Relaxed structures from a DFT study of these cases:
- Mo(CO)6 adsorbed on a full inhibitor layer of aniline (bound by aniline → C6H6N* + ½ H2; 4.5 per nm²) on bare TiN(100)
- the reaction Mo(CO)6 → Mo(CO)5* + CO* at a full inhibitor layer of aniline (bound by aniline → C6H6N* + ½ H2; 4.5 per nm²) on bare TiN(100)
- the reaction [C6H6N]* + Mo(CO)6 → [C6H6N]Mo(CO)5* + CO at a full inhibitor layer of aniline (bound by aniline → C6H6N* + ½ H2; 4.5 per nm²) on bare TiN(100)
- Mo(CO)6 adsorbed on a full inhibitor layer of aniline (bound by aniline → C6H6N* + ½ H2; 4.5 per nm²), less one molecule per cell, on bare TiN(100)
- the reaction [C6H6N]* + Mo(CO)6 → [C6H6N]Mo(CO)5* + CO at a full inhibitor layer of aniline (bound by aniline → C6H6N* + ½ H2; 4.5 per nm²), less one molecule per cell, on bare TiN(100)
- the reaction Mo(CO)6 → Mo(CO)5* + CO* at a full inhibitor layer of aniline (bound by aniline → C6H6N* + ½ H2; 4.5 per nm²), less one molecule per cell, on bare TiN(100)

They can include metastable forms and reference structures, such as a clean host or a free molecule. Learned potentials proposed many of the starting structures, and made any amorphous part.

A slab (C47H42MoN87O5Ti80), relaxed in r2SCAN+rVV10 with the first 80 atoms held:
262
Lattice="13.3585 0 0 0 13.3585 0 0 0 30" pbc="T T F"
N 0 0 6
N 6.679 0 6
Ti 4.676 0.668 6
Ti 11.355 0.668 6
N 2.672 1.336 6
N 9.351 1.336 6
Ti 0.668 2.004 6
Ti 7.347 2.004 6
N 5.343 2.672 6
N 12.023 2.672 6
Ti 3.34 3.34 6
Ti 10.019 3.34 6
N 1.336 4.008 6
N 8.015 4.008 6
Ti 6.011 4.676 6
Ti 12.691 4.676 6
N 4.008 5.343 6
N 10.687 5.343 6
Ti 2.004 6.011 6
Ti 8.683 6.011 6
N 0 6.679 6
N 6.679 6.679 6
Ti 4.676 7.347 6
Ti 11.355 7.347 6
N 2.672 8.015 6
N 9.351 8.015 6
Ti 0.668 8.683 6
Ti 7.347 8.683 6
N 5.343 9.351 6
N 12.023 9.351 6
Ti 3.34 10.019 6
Ti 10.019 10.019 6
N 1.336 10.687 6
N 8.015 10.687 6
Ti 6.011 11.355 6
Ti 12.691 11.355 6
N 4.008 12.023 6
N 10.687 12.023 6
Ti 2.004 12.691 6
Ti 8.683 12.691 6
Ti 0 0 8.112
Ti 6.679 0 8.112
N 4.676 0.668 8.112
N 11.355 0.668 8.112
Ti 2.672 1.336 8.112
Ti 9.351 1.336 8.112
N 0.668 2.004 8.112
N 7.347 2.004 8.112
Ti 5.343 2.672 8.112
Ti 12.023 2.672 8.112
N 3.34 3.34 8.112
N 10.019 3.34 8.112
Ti 1.336 4.008 8.112
Ti 8.015 4.008 8.112
N 6.011 4.676 8.112
N 12.691 4.676 8.112
Ti 4.008 5.343 8.112
Ti 10.687 5.343 8.112
N 2.004 6.011 8.112
N 8.683 6.011 8.112
Ti 0 6.679 8.112
Ti 6.679 6.679 8.112
N 4.676 7.347 8.112
N 11.355 7.347 8.112
Ti 2.672 8.015 8.112
Ti 9.351 8.015 8.112
N 0.668 8.683 8.112
N 7.347 8.683 8.112
Ti 5.343 9.351 8.112
Ti 12.023 9.351 8.112
N 3.34 10.019 8.112
N 10.019 10.019 8.112
Ti 1.336 10.687 8.112
Ti 8.015 10.687 8.112
N 6.011 11.355 8.112
N 12.691 11.355 8.112
Ti 4.008 12.023 8.112
Ti 10.687 12.023 8.112
N 2.004 12.691 8.112
N 8.683 12.691 8.112
N 0 0.003 10.242
Ti 4.698 0.652 10.237
Ti 11.37 0.67 10.238
N 9.354 1.327 10.242
Ti 0.669 2.017 10.226
Ti 7.345 1.997 10.221
N 5.337 2.674 10.245
N 12.016 2.678 10.248
Ti 9.995 3.351 10.239
Ti 6.053 4.682 10.226
Ti 12.716 4.675 10.245
N 10.68 5.34 10.246
Ti 1.985 6.018 10.24
Ti 8.637 5.997 10.221
Ti 4.698 7.317 10.245
Ti 11.369 7.328 10.203
N 2.687 8.007 10.25
N 9.351 8.008 10.238
Ti 0.688 8.68 10.218
Ti 7.34 8.689 10.214
N 5.334 9.355 10.245
N 12.017 9.352 10.232
Ti 3.309 10.026 10.233
Ti 9.984 10.037 10.205
Ti 12.732 11.347 10.222
Ti 6.047 11.368 10.226
N 4.009 12.02 10.249
N 10.688 12.024 10.237
Ti 1.986 12.685 10.236
Ti 8.639 12.677 10.22
N 6.673 0.002 10.255
N 2.678 1.336 10.255
Ti 3.321 3.359 10.258
N 1.34 4.015 10.265
N 8.019 3.997 10.255
N 4.015 5.34 10.259
N 6.678 6.685 10.255
N 13.357 6.683 10.253
N 1.34 10.684 10.251
N 8.012 10.683 10.254
Ti 9.349 1.33 12.231
Ti 5.341 2.647 12.236
Ti 10.668 5.347 12.241
Ti 9.353 8.031 12.22
Ti 5.343 9.347 12.222
Ti 12.018 9.352 12.207
Ti 10.689 12.013 12.221
N 11.337 0.655 12.347
Ti 2.638 1.366 12.273
N 0.662 1.998 12.271
N 7.346 1.988 12.279
Ti 12.047 2.653 12.28
N 6.028 4.663 12.293
Ti 4.054 5.32 12.301
N 2.01 6.022 12.343
N 8.697 6.014 12.317
N 11.305 7.35 12.284
Ti 2.671 7.997 12.292
N 0.671 8.695 12.262
N 7.343 8.704 12.28
N 3.348 10.009 12.338
N 10.039 10.012 12.326
N 5.997 11.338 12.336
Ti 3.997 12.038 12.254
N 2.011 12.686 12.335
N 8.699 12.677 12.334
Ti 13.354 13.344 12.293
N 4.67 0.665 12.373
N 3.347 3.34 12.387
N 10.015 3.333 12.382
Ti 1.353 4.083 12.398
N 12.67 4.694 12.357
Ti 13.301 6.71 12.441
N 4.696 7.347 12.372
N 12.675 11.343 12.357
Ti 6.675 0.008 12.549
Ti 8.011 3.967 12.539
Ti 6.702 6.714 12.52
Ti 1.345 10.669 12.492
Ti 8.048 10.677 12.508
N 13.114 7.237 14.376
H 3.889 10.967 14.387
N 6.875 0.037 14.493
N 7.76 3.897 14.49
N 7.01 6.808 14.473
H 0.339 8.05 14.544
N 8.079 10.483 14.49
N 1.243 10.582 14.485
O 4.556 4.974 14.627
O 2.581 7.838 14.631
H 10.387 11.906 14.563
H 4.932 1.863 14.651
N 1.022 4.314 14.709
H 6.91 4.424 14.685
H 0.168 4.865 14.664
H 11.326 5.269 14.7
H 7.847 6.274 14.693
H 4.862 8.403 14.698
H 7.549 12.671 14.735
H 9.865 2.279 14.79
H 7.28 9.925 14.79
H 0.3 10.412 14.827
C 0.702 2.998 14.915
C 0.151 0.234 14.953
H 11.45 0.813 15.018
C 12.473 1.164 14.974
C 1.748 2.048 15.026
C 12.727 2.532 14.952
H 13.303 12.535 15.034
C 1.479 0.7 15.053
H 2.764 2.412 15.119
H 11.916 3.245 15.065
H 2.291 13.354 15.173
C 3.425 11.238 15.331
C 11.264 6.076 15.433
C 2.29 7.004 15.395
C 12.168 7.152 15.356
C 3.738 5.043 15.46
C 2.058 10.951 15.524
C 10.032 11.533 15.524
C 6.424 0.655 15.63
C 5.384 1.595 15.605
C 6.506 7.367 15.624
C 5.381 8.205 15.631
C 8.841 10.784 15.59
C 9.406 2.59 15.726
C 8.27 3.414 15.671
H 5.264 11.893 16.185
H 12.8 8.962 16.335
C 12.101 8.132 16.37
C 4.212 11.719 16.364
Mo 2.112 5.348 16.513
C 10.392 5.961 16.504
H 9.755 5.09 16.574
H 11.656 12.442 16.589
H 4.095 2.858 16.733
C 10.746 11.858 16.671
C 4.88 2.12 16.781
C 4.86 8.686 16.825
H 3.954 9.274 16.808
C 1.547 11.121 16.828
C 6.963 0.314 16.888
C 9.96 2.224 16.945
C 7.683 3.79 16.896
H 6.778 4.387 16.876
H 7.966 6.435 16.882
C 7.1 7.078 16.869
C 8.412 10.383 16.875
H 7.794 12.978 16.928
H 10.842 1.596 16.972
H 7.49 9.82 16.96
H 0.501 10.895 17.015
C 11.211 8.022 17.419
C 10.36 6.925 17.503
C 2.078 3.608 17.639
C 0.328 5.634 17.602
C 3.677 11.934 17.627
C 10.298 11.462 17.924
C 2.341 11.613 17.851
C 5.372 1.727 18.018
C 6.6 7.594 18.049
C 5.473 8.409 18.039
C 9.121 10.721 18.011
C 6.431 0.824 18.057
C 9.406 2.66 18.142
C 8.251 3.436 18.104
C 2.979 6.13 18.116
H 11.197 8.784 18.188
H 9.692 6.813 18.347
O 2.05 2.727 18.366
O 12.897 5.642 18.424
H 4.298 12.322 18.423
H 10.853 11.732 18.815
H 1.908 11.752 18.835
H 4.952 2.136 18.929
H 6.86 0.524 19.006
H 7.779 3.758 19.026
H 7.09 7.35 18.986
H 5.053 8.791 18.961
H 8.746 10.403 18.978
H 9.856 2.382 19.087
O 3.423 6.499 19.111
